{"formula": "Co", "sg": "P63/mmc", "case": "in shear on (11-22) along [-1-123], other stresses relaxed", "xc": "GGA-PBEsol", "ρv² of the slowest elastic wave under 12.2% shear strain [GPa]": 18.0}
{"formula": "unsupported 6-cation-layer HfO2 (001) slab cleaved from the tetragonal P42/nmc phase", "case": "indexed on a 3.6 × 3.6 × 5.2 Å cell, with 1 × (O replaced by NH) on each face per 25 Å² cell", "xc": "r2SCAN+rVV10", "remark": "not checked against measurements; the bare film is only metastable; it may have no barrier to the lower form; only metastable", "substitution energy relative to the clean slab, per O replaced by NH, with NH3 as reactant and H2O as by-product (negative if exothermic) [eV]": 0.982}
{"formula": "a-In-Ga-O (cation ratio In:Ga = 1:5)", "case": "O atom (bonded to 3 Ga; 3.67 Å from the defect) at an O vacancy with two H 4.2 and 7.2 Å away (charge +2; as one H on metal and a hydroxyl; the missing O was bonded to 3 Ga; the metals nearest to the vacant site are Ga at 1.9 Å, Ga at 2.2 Å, Ga at 2.3 Å, Ga at 3.0 Å and Ga at 3.0 Å)", "xc": "r²SCAN", "remark": "not checked against measurements; a learned potential made the glass; without the cell's charged background, about 0.2 eV higher per unit of positive charge; with the core hole its sign may differ", "O 1s binding energy shift in the initial-state approximation, relative to the O mean in the pristine film [eV]": 0.94, "initial-state oxygen 1s core-electron binding energy minus that of the same atom without the defect [eV]": 0.09}
{"formula": "aqueous-phase Si–F hydrolysis of Si(OH)3-F by H2O", "case": "2 further explicit waters, in pure water, associative path", "xc": "r2SCAN-D4/SMD//B3LYP-D4", "remark": "this method missed its lab check", "Gibbs free energy of association of the separated reactants into the reactant complex at 25 °C [kJ mol⁻¹]": 2.2, "Gibbs energy of activation Δ‡G for TS1 measured from the isolated reactants (formation of the Si-O bond, 25 °C) [kJ mol⁻¹]": 33.0, "ΔG for forming the first intermediate, an adduct, from the separate reactants at 25 °C [kJ mol⁻¹]": 30.2, "Gibbs free energy of the second intermediate (adduct) relative to the separated reactants at 25 °C [kJ mol⁻¹]": 51.0, "G(TS3) − G(separated reactants) at 25 °C for Si–F bond breaking with 2 H transfers [kJ mol⁻¹]": 66.4, "Gibbs free energy change from the separated reactants to the product complex at 25 °C [kJ mol⁻¹]": 27.5}
{"formula": "gas-phase dissociative ionization e⁻ + Hf(NH2)(NMe2)3 → Hf(NH2)(NMe2)2 + NMe2⁺ (rearranged) + 2 e⁻", "xc": "ωB97M-V//ωB97X-D3(BJ)", "remark": "not checked against measurements", "thermochemical threshold Eth(0 K) [eV]": 9.86}
{"formula": "a-Ga-Zn-O (cation ratio Ga:Zn = 5:1)", "case": "O atom (neighbours Ga at 1.85 Å (which has 5 O), Ga at 1.87 Å (4 O), Ga at 2.06 Å (5 O)), defect-free, quenched sample 4, 1 eV broadening, energy scale calibrated to ZnO's measured peak", "xc": "r2SCAN with half a core hole", "remark": "such values missed their lab check; a learned potential made the glass", "onset energy of the oxygen K-edge NEXAFS spectrum at the 0.25 Mb level [eV]": 532.51, "normalized first moment of the O K-edge XAS spectrum over 528–548 eV [eV]": 539.34, "position of the 1st of 4 absorption peaks at the O K edge [eV]": 534.4, "energy of the 2nd of 4 maxima in the oxygen K-edge X-ray absorption spectrum [eV]": 538.4, "E_peak (O K-edge absorption, peak 3 of 4) [eV]": 541.1, "O K-edge XANES peak energy (peak 4 of 4) [eV]": 543.9}
{"formula": "pristine α-Al2O3(0001)", "case": "O atom (in C11H10Co2O5; bonded to C; one of 5 alike) of the adsorbed product of the step CCTBA → CO* + C11H10Co2O5* (CCTBA dissociates at its Co-C bond), coverage 0.73 per nm²", "xc": "HSE06 ΔSCF on r2SCAN+rVV10 geometries", "remark": "not checked against measurements; the product may have lower forms; less sure, as electrons probably drifted into a level that the hole pulls down", "core-level O 1s binding-energy shift (relative to O bonded to C in gaseous CCTBA) [eV]": -1.27}
{"formula": "F-substituted rutile GeO2(110) (initially bare, 0.9 O/nm² replaced, 2 F per O)", "case": "reaction O(surface) + F2(g) → 2 F(surface) + 1/2 O2(g), 1.07 nm² cell", "xc": "RPBE//r2SCAN+rVV10", "remark": "not checked against measurements; sensitive to the slab's thickness", "average ΔE of reaction over the coverage range from zero to the present coverage [eV]": -4.05}
{"formula": "β-Ga2O3", "sg": "C2/m", "case": "Fe on Ga's site next to Zr on Ga's site, charge +1, spin 5/2, on the Ga site with 6 O at a mean 2.00 Å and the Ga site with 6 O at a mean 2.00 Å, about C1 symmetry, nucleus: Fe with 6 O at 1.92 to 2.18 Å, part of the defect and with the most spin", "xc": "r2SCAN on HSE06 geometries", "remark": "transition-metal guests' couplings missed their lab check; the orbital term is left out, and may be large", "isotropic ⁵⁷Fe hyperfine coupling constant A_iso [MHz]": -16.8, "axial component T of the ⁵⁷Fe hyperfine tensor (A∥ = a_iso + 2T) [MHz]": 0.12}
{"formula": "coherently strained Al0.25Ga0.75N on GaN(0001)", "case": "N atom (bonded to 4 Ga at 1.94 to 1.96 Å; 3.2 Å from the defect's centre; 3.5 Å into the GaN from the interface at the N face (000-1) of GaN) at an N vacancy (charge 0; spin moment 1 μB; 3.6 Å into the GaN from the interface at the N face (000-1) of GaN) in a stack", "xc": "PBEsol ΔSCF on HSE06 geometries", "remark": "atoms' shifts narrowly missed their lab check; one small model of the interface; the alloy is an ordered stand-in; the mean of any spin-split line", "ΔEB(N 1s) relative to the same atom in the defect-free system [eV]": -0.13}
{"formula": "Zn_Al near the a-Al2O3/a-In3GaZn2O8 interface", "case": "4.8 Å into the amorphous Al2O3 from interface 2, at a site bonded to 5 O", "xc": "r²SCAN", "remark": "one site in one model; shallow levels aren't counted", "most stable charge state over the full EF range of the a-In3GaZn2O8 bandgap [e]": -1}
{"formula": "SiHCl2 adsorbed on Si-terminated IrSi(011) (axes b < a < c) precovered with 5.1 F per nm²", "case": "1.57 nm² cell", "xc": "rev-vdW-DF2", "shortest Cl–Ir bond length between adsorbate and surface [Å]": 2.80, "shortest Si–Ir bond length between adsorbate and surface [Å]": 2.33, "largest Cl-Si bond length inside the adsorbate [Å]": 2.14, "d_Si–H of the adsorbed species [Å]": 1.48}
{"formula": "a-InGaZnO (In:Ga:Zn = 1:3:2)", "case": "O atom (bonded to 2 In and 1 Ga; 3.02 Å from the defect) at an O vacancy (charge +2; the missing O was bonded to 1 In and 2 Ga; nearest metals In at 2.2 Å, Ga at 2.4 Å, Ga at 2.8 Å, Ga at 2.9 Å and Zn at 3.0 Å)", "xc": "LAK on r2SCAN geometries", "remark": "such values missed their lab check; a learned potential made the glass", "NQCC C_Q for ¹⁷O [MHz]": 4.14}
{"formula": "Ru(0001), with a full layer of H in fcc hollows", "case": "C atom (in a molecule with no bond to the surface; bonded to 3 H and Si; one of 3 alike) of intact adsorbed SiMe3(NMe2), coverage 0.99 per nm²", "xc": "r2SCAN+rVV10", "length of the C–H bond [Å]": 1.09, "length of the C–Si bond [Å]": 1.86, "height above the topmost non-hydrogen atom of the adsorbate-free surface [Å]": 4.0}
{"formula": "a 4-layer stack of GaS in AbbA BccB CbbC BaaB stacking", "case": "sites lettered from the bottom, anions in capitals", "xc": "DFT-LDA", "remark": "not checked against measurements", "valence-band maximum (VBM) vs. vacuum above the slab [eV]": -5.839, "conduction-band minimum (CBM) measured from the upper-surface vacuum level [eV]": -4.232}
{"formula": "cubic boron nitride", "case": "Ag(i)", "xc": "r2SCAN with HSE06 band edges", "remark": "a lower state may be missing; not converged with the cell's size; the guest may have taken a host atom's site", "zero-phonon line for hole capture in charge state -1 [eV]": 3.04, "relaxation energy for hole capture in charge state -1 [eV]": 0.61, "average phonon energy for hole capture in charge state -1 [meV]": 125, "lower bound on the Huang–Rhys factor S for hole capture in charge state -1": 4.9, "classical activation energy for non-radiative capture of a hole by the defect with charge -1 [eV]": 2.44, "free-to-bound emission linewidth at 300 K (hole capture in charge state -1) [eV]": 0.65}